Calculated properties

- Sc₄RhCu₂In [R3̄m], at 16 GPa: GGA-PBEsol density of states N(E) averaged over approximately EF ± 0.2 eV 0.625 states/eV per atom
- BaNaBiS₃ [P2₁/m], on the lattice of BaAgBiS3: HSE theoretical Eg 2.26 eV
- Ba₃Sr₅Mg [Imm2], +1.5% biaxial strain in the (010) plane, other dimensions held: r²SCAN density of states N(E) averaged over approximately EF ± 0.2 eV 1.083 states/eV per atom, energy relative to the unstrained structure 1.745 meV per atom, half-trace of the in-plane stress tensor (compression negative) 0.369 GPa
- HfPdAgAl [P4̄3m]: MACE-MPA-0 (machine-learned potential) enthalpy of formation -0.48 eV atom⁻¹
- LiAl₂ [Fm3̄m]: GGA-PBEsol cell volume per atom 17.6 Å3/atom
- Ta₄Ti₅ [I4/mmm]: HSE theoretical Eg 0.00 eV
- WPt₃S₈ [C2/m]: r²SCAN+rVV10 cell volume per atom 19.0 Å3/atom
- α-N [Pa-3]: vdW-DF cell volume per atom 20.4 Å3/atom
- Mo₃Ru₃AgAl [Pmm2]: MACE-MPA-0 (machine-learned potential) cell volume per atom 15.0 Å3/atom
- SnSi5C6 [P-4m2]: GFN1-xTB (tight binding) theoretical smallest valence-to-conduction band gap at the same k-point 2.011 eV
- LiNbO2 [P63/mmc], -3.6% uniaxial strain along [11-20], other dimensions held: r²SCAN effective mass of electrons 1.33 m_e
- AuBr₃ (auric bromide) [P2₁/c]: GW (G0W0@r²SCAN) theoretical Eg 1.82 eV
- delafossite YCuO₂ [R3̄m]: GW (G0W0@PBE) theoretical smallest valence-to-conduction band gap at the same k-point 3.852 eV
- Zr2FeZn3 [P63/mmc]: DFT-LDA net magnetization 0.15 μB per atom
- Ba₂YInAg₂S₂Se₄ [C2/m], +0.75% uniaxial strain along [100]: GGA-PBEsol harmonic average of the effective mass of holes over crystal directions 0.418 m_e, energy relative to the unstrained structure 0.231 meV per atom, tension-positive uniaxial stress 0.404 GPa
- CsNa₂Bi [R3m]: SevenNet-0 (machine-learned potential) elastic constant C44 4.83 GPa, Poisson's ratio (Voigt–Reuss–Hill average) 0.256, polycrystalline longitudinal sound velocity 2.220 km s⁻¹, speed of sound (shear waves, polycrystal) 1.271 km s⁻¹, Debye temperature ΘD from the average sound velocity 117.8 K
- TiPtS2Se2 [Pm]: PBEsol+DMFT highest long-lived on-site d-electron moment in the paramagnetic (PM) phase 0.048 Bohr magnetons, highest instantaneous on-site magnetic moment of the d electrons 1.471 Bohr magnetons
- Au₈AgSn₂ [C2/m], -1% uniaxial strain along [100]: GGA-PBEsol cell volume per atom 18.2 Å3/atom
- MgCdZnSe3 [P63mc], at 6 GPa: HSE relative volume change -8.901 %
- ordered AlAs₀.₇₅Sb₀.₂₅ [P4̄m2]: DD-PBE0 median optical transition energy 4.689 eV
- HfOS (hafnium oxysulfide) [P2₁3], +3% uniaxial strain along [001]: r²SCAN cell volume per atom 15.4 Å3/atom
- RuB [P-6m2]: HSE density of states N(E) averaged over approximately EF ± 0.2 eV 0.200 states/eV per atom, ⟨vF⟩ 8.819 10⁵ m/s
- RaPtCl₆ [R3̄m]: HSE theoretical Eg 3.04 eV
- Ni₂MnFe [Pmm2]: HSE12 theoretical Eg 0.00 eV